According to transition-state theory with Eckart tunneling on PBE0-D3(BJ)//ωB97X-D3(BJ) (ωB97X-V for some structures), the gas-phase formation of Ru(CH3O)Cl(CO)3 and HCl from RuCl2(CO)3 and CH3OH by protonolysis (remark: the same calculation in ωB97M-V missed its lab check on rates; the pair may be trapped as a complex) has a base-10 logarithm of the limiting high-pressure rate constant k∞ in cm³ molecule⁻¹ s⁻¹ at 100 °C of -19.2, a base-10 logarithm of the limiting high-pressure rate constant k∞ in cm³ molecule⁻¹ s⁻¹ at 200 °C of -18.1, a base-10 logarithm of the limiting high-pressure rate constant k∞ in cm³ molecule⁻¹ s⁻¹ at 300 °C of -17.4 and a base-10 logarithm of the limiting high-pressure rate constant k∞ in cm³ molecule⁻¹ s⁻¹ at 400 °C of -16.9.
At the transition-state theory with Eckart tunneling on PW6B95-D3(BJ)//ωB97X-D3(BJ) level, the gas-phase protolysis SiFI3 + HI → SiI4 + HF (remark: the same calculation in ωB97M-V missed its lab check on rates) shows a base-10 logarithm of the limiting high-pressure rate constant k∞ in cm³ molecule⁻¹ s⁻¹ at 100 °C of -38.5, a base-10 logarithm of the limiting high-pressure rate constant k∞ in cm³ molecule⁻¹ s⁻¹ at 200 °C of -33.2, a base-10 logarithm of the limiting high-pressure rate constant k∞ in cm³ molecule⁻¹ s⁻¹ at 300 °C of -29.7 and a base-10 logarithm of the limiting high-pressure rate constant k∞ in cm³ molecule⁻¹ s⁻¹ at 400 °C of -27.3.